Computed values

With HSE06, we obtain for Fe<sub>2</sub>CoMn<sub>3</sub> (space group P2/m) (-1% biaxial strain in the (010) plane) a computed E<sub>g</sub> of 0.0 eV.
Calculations on BaPbHgO<sub>2</sub>I<sub>2</sub> (space group Cm) with PBEsol yield a formation energy per atom of -1.4 eV per atom.